K₆RhF₁₂ in #2 by r2SCAN meta-GGA → m*_DOS (electrons) 19 m_0, effective density of states at the conduction band edge at 300 K 2e+21 per cm³, energy offset of the next same-spin conduction band 0.21 eV, ΔE from CBM to opposite-spin CBM 2.26 eV, density-of-states mass md* for holes 26 m_0, effective density of states in the valence band at 300 K 3.4e+21 per cm³
NaV₂AsO₈ in #12 by r2SCAN meta-GGA → m*_DOS (electrons) 12 m_0, effective density of states at the conduction band edge at 300 K 9.8e+20 per cm³, energy of the next conduction band above the lowest one 0.55 eV, effective mass (holes) 2.2 m_0, density-of-states mass md* for holes 3.7 m_0, effective density of states in the valence band at 300 K 1.8e+20 per cm³
Na3AcSb2Se6 in C2/m by r2SCAN+rVV10 → m*_DOS (electrons) 1.2 m_0, effective density of states at the conduction band edge at 300 K 3.2e+19 per cm³, energy of the next conduction band above the lowest one 0.39 eV, effective mass (holes) 0.75 m_0, density-of-states mass md* for holes 2.6 m_0, effective density of states in the valence band at 300 K 1e+20 per cm³
Sr₃LaP₃ in #198 by r2SCAN+rVV10 → m*_DOS (electrons) 1.8 m_0, effective density of states at the conduction band edge at 300 K 6.3e+19 per cm³, energy of the next conduction band above the lowest one 0.00 eV, effective mass (holes) 0.53 m_0, density-of-states mass md* for holes 1.0 m_0, effective density of states in the valence band at 300 K 2.5e+19 per cm³
K3Ce3PaSe8 in R-3m by r2SCAN+rVV10 → m*_DOS (electrons) 21 m_0, effective density of states at the conduction band edge at 300 K 2.4e+21 per cm³, energy offset of the next same-spin conduction band 0.00 eV, ΔE from CBM to opposite-spin CBM 0.22 eV, density-of-states mass md* for holes 11 m_0, effective density of states in the valence band at 300 K 9e+20 per cm³
mascagnite (ammonium sulfate) by r2SCAN+rVV10 → m*_DOS (electrons) 0.51 m_0, effective density of states at the conduction band edge at 300 K 9.2e+18 per cm³, energy of the next conduction band above the lowest one 1.27 eV, effective mass (holes) 28 m_0, density-of-states mass md* for holes 20 m_0, effective density of states in the valence band at 300 K 2.3e+21 per cm³
C12H7CuF5N in P-1 by r2SCAN+rVV10 → m*_DOS (electrons) 2.7 m_0, effective density of states at the conduction band edge at 300 K 1.1e+20 per cm³, energy of the next conduction band above the lowest one 0.17 eV, effective mass (holes) 2.5 m_0, density-of-states mass md* for holes 5.9 m_0, effective density of states in the valence band at 300 K 3.6e+20 per cm³
BaZnCl₄ in #60 by r2SCAN+rVV10 → m*_DOS (electrons) 0.50 m_0, effective density of states at the conduction band edge at 300 K 8.8e+18 per cm³, energy of the next conduction band above the lowest one 0.32 eV, effective mass (holes) 2.8 m_0, density-of-states mass md* for holes 2.7 m_0, effective density of states in the valence band at 300 K 1.1e+20 per cm³
Cs₄InAsCl₁₂ in #123 by r2SCAN+rVV10 → m*_DOS (electrons) 1.3 m_0, effective density of states at the conduction band edge at 300 K 3.6e+19 per cm³, energy of the next conduction band above the lowest one 3.63 eV, effective mass (holes) 2.5 m_0, density-of-states mass md* for holes 3.8 m_0, effective density of states in the valence band at 300 K 1.8e+20 per cm³
CsWCl6 in C2/c by r2SCAN+U+rVV10 → m*_DOS (electrons) 7.0 m_0, effective density of states at the conduction band edge at 300 K 4.6e+20 per cm³, energy offset of the next same-spin conduction band 0.01 eV, effective mass (holes) 8.7 m_0, density-of-states mass md* for holes 8.8 m_0, effective density of states in the valence band at 300 K 6.5e+20 per cm³
IrTaO₄ in #109 by r2SCAN meta-GGA → m*_DOS (electrons) 6.8 m_0, effective density of states at the conduction band edge at 300 K 4.5e+20 per cm³, energy of the next conduction band above the lowest one 0.13 eV, effective mass (holes) 1.3 m_0, density-of-states mass md* for holes 2.0 m_0, effective density of states in the valence band at 300 K 7.3e+19 per cm³
Cs₅CuBi₂ in #166 by r2SCAN+rVV10 → m*_DOS (electrons) 0.20 m_0, effective density of states at the conduction band edge at 300 K 2.2e+18 per cm³, energy of the next conduction band above the lowest one 0.69 eV, effective mass (holes) 1.1 m_0, density-of-states mass md* for holes 2.2 m_0, effective density of states in the valence band at 300 K 8.5e+19 per cm³
TlSrIO₆ in #149 by r2SCAN meta-GGA → m*_DOS (electrons) 0.45 m_0, effective density of states at the conduction band edge at 300 K 7.7e+18 per cm³, energy of the next conduction band above the lowest one 2.47 eV, effective mass (holes) 10 m_0, density-of-states mass md* for holes 16 m_0, effective density of states in the valence band at 300 K 1.7e+21 per cm³
calcium nitride fluoride in #166 by r2SCAN meta-GGA → m*_DOS (electrons) 0.49 m_0, effective density of states at the conduction band edge at 300 K 8.5e+18 per cm³, energy of the next conduction band above the lowest one 2.53 eV, effective mass (holes) 6.3 m_0, density-of-states mass md* for holes 31 m_0, effective density of states in the valence band at 300 K 4.3e+21 per cm³
C₅H₅Cl₂N₃ in #45 by r2SCAN+rVV10 → m*_DOS (electrons) 8.6 m_0, effective density of states at the conduction band edge at 300 K 6.3e+20 per cm³, energy of the next conduction band above the lowest one 0.00 eV, effective mass (holes) 3.2 m_0, density-of-states mass md* for holes 4.9 m_0, effective density of states in the valence band at 300 K 2.7e+20 per cm³
Rb₃KF₆ in #12 by r2SCAN meta-GGA → m*_DOS (electrons) 20 m_0, effective density of states at the conduction band edge at 300 K 2.3e+21 per cm³, energy offset of the next same-spin conduction band 4.58 eV, effective mass (holes) 3.9 m_0, density-of-states mass md* for holes 18 m_0, effective density of states in the valence band at 300 K 2e+21 per cm³
C14H14N2O4Zn in P-1 by r2SCAN+rVV10 → m*_DOS (electrons) 4.2 m_0, effective density of states at the conduction band edge at 300 K 2.2e+20 per cm³, energy of the next conduction band above the lowest one 0.19 eV, effective mass (holes) 18 m_0, density-of-states mass md* for holes 13 m_0, effective density of states in the valence band at 300 K 1.2e+21 per cm³
Sm3Tb(PO4)4 in Cm by r2SCAN meta-GGA → m*_DOS (electrons) 4.8 m_0, effective density of states at the conduction band edge at 300 K 2.6e+20 per cm³, energy of the next conduction band above the lowest one 0.11 eV, effective mass (holes) 3.5 m_0, density-of-states mass md* for holes 4.6 m_0, effective density of states in the valence band at 300 K 2.5e+20 per cm³
K₂FeF₅ in #62 by r2SCAN+U → m*_DOS (electrons) 28 m_0, effective density of states at the conduction band edge at 300 K 3.7e+21 per cm³, energy offset of the next same-spin conduction band 0.00 eV, effective mass (holes) 41 m_0, density-of-states mass md* for holes 27 m_0, effective density of states in the valence band at 300 K 3.6e+21 per cm³
Fe₄O₃F₅ in #7 by r2SCAN+U → m*_DOS (electrons) 32 m_0, effective density of states at the conduction band edge at 300 K 4.6e+21 per cm³, energy offset of the next same-spin conduction band 0.19 eV, density-of-states mass md* for holes 22 m_0, effective density of states in the valence band at 300 K 2.5e+21 per cm³, E(VB) − E(VB−1) in the spin channel of the valence-band maximum 1.15 eV
LiTlPu₂O₈ in #65 by r2SCAN meta-GGA → m*_DOS (electrons) 4.7 m_0, effective density of states at the conduction band edge at 300 K 2.6e+20 per cm³, energy offset of the next same-spin conduction band 0.15 eV, effective mass (holes) 5.7 m_0, density-of-states mass md* for holes 11 m_0, effective density of states in the valence band at 300 K 8.9e+20 per cm³
Fe3V2Sb(PO4)6 in R3 by r2SCAN+U → m*_DOS (electrons) 19 m_0, effective density of states at the conduction band edge at 300 K 2.1e+21 per cm³, energy offset of the next same-spin conduction band 0.00 eV, ΔE from CBM to opposite-spin CBM 0.09 eV, density-of-states mass md* for holes 22 m_0, effective density of states in the valence band at 300 K 2.5e+21 per cm³
Ce(NH₃)₃Cl₃ in #2 by r2SCAN+rVV10 → m*_DOS (electrons) 20 m_0, effective density of states at the conduction band edge at 300 K 2.2e+21 per cm³, energy offset of the next same-spin conduction band 0.00 eV, ΔE from CBM to opposite-spin CBM 0.79 eV, density-of-states mass md* for holes 19 m_0, effective density of states in the valence band at 300 K 2.1e+21 per cm³
PrSmBr5 in P21/m by r2SCAN+rVV10 → m*_DOS (electrons) 2.3 m_0, effective density of states at the conduction band edge at 300 K 8.6e+19 per cm³, energy offset of the next same-spin conduction band 0.02 eV, effective mass (holes) 8.6 m_0, density-of-states mass md* for holes 8.5 m_0, effective density of states in the valence band at 300 K 6.2e+20 per cm³
Li2Sr6Cr2ON8 in P-1 by r2SCAN meta-GGA → m*_DOS (electrons) 2.9 m_0, effective density of states at the conduction band edge at 300 K 1.2e+20 per cm³, energy of the next conduction band above the lowest one 0.05 eV, effective mass (holes) 3.0 m_0, density-of-states mass md* for holes 5.2 m_0, effective density of states in the valence band at 300 K 2.9e+20 per cm³
NaAgUSe₃ in #63 by r2SCAN+rVV10 → m*_DOS (electrons) 14 m_0, effective density of states at the conduction band edge at 300 K 1.3e+21 per cm³, energy offset of the next same-spin conduction band 0.00 eV, effective mass (holes) 2.4 m_0, density-of-states mass md* for holes 2.2 m_0, effective density of states in the valence band at 300 K 8.3e+19 per cm³
KLaSe2 in R-3m by r2SCAN+rVV10 → m*_DOS (electrons) 1.6 m_0, effective density of states at the conduction band edge at 300 K 4.9e+19 per cm³, energy of the next conduction band above the lowest one 1.01 eV, effective mass (holes) 1.2 m_0, density-of-states mass md* for holes 2.1 m_0, effective density of states in the valence band at 300 K 7.7e+19 per cm³
Ca₂MnIrO₆ in #11 by r2SCAN+U → m*_DOS (electrons) 3.1 m_0, effective density of states at the conduction band edge at 300 K 1.4e+20 per cm³, energy offset of the next same-spin conduction band 0.00 eV, ΔE from CBM to opposite-spin CBM 1.67 eV, effective mass (holes) 0.91 m_0, density-of-states mass md* for holes 2.6 m_0
Ca₂AgIrO₆ in #1 by r2SCAN meta-GGA → m*_DOS (electrons) 3.4 m_0, effective density of states at the conduction band edge at 300 K 1.6e+20 per cm³, energy offset of the next same-spin conduction band 0.23 eV, effective mass (holes) 2.8 m_0, density-of-states mass md* for holes 2.9 m_0, effective density of states in the valence band at 300 K 1.2e+20 per cm³
AcFeIO₆ in #149 by r2SCAN meta-GGA → m*_DOS (electrons) 3.5 m_0, effective density of states at the conduction band edge at 300 K 1.7e+20 per cm³, energy offset of the next same-spin conduction band 0.26 eV, effective mass (holes) 7.7 m_0, density-of-states mass md* for holes 10 m_0, effective density of states in the valence band at 300 K 8.5e+20 per cm³
Fe₉Ga₇O₂₄ in #1 by r2SCAN+U → m*_DOS (electrons) 8.2 m_0, effective density of states at the conduction band edge at 300 K 5.9e+20 per cm³, energy offset of the next same-spin conduction band 0.05 eV, effective mass (holes) 5.0 m_0, density-of-states mass md* for holes 4.8 m_0, effective density of states in the valence band at 300 K 2.6e+20 per cm³
PrVO₃ in #14 by r2SCAN+U → m*_DOS (electrons) 18 m_0, effective density of states at the conduction band edge at 300 K 1.9e+21 per cm³, energy offset of the next same-spin conduction band 0.00 eV, effective mass (holes) 21 m_0, density-of-states mass md* for holes 20 m_0, effective density of states in the valence band at 300 K 2.2e+21 per cm³